With HSE06, we obtain for C10H4Cl4N2O2 (C2/c) a calculated energy band gap of 3.60 eV.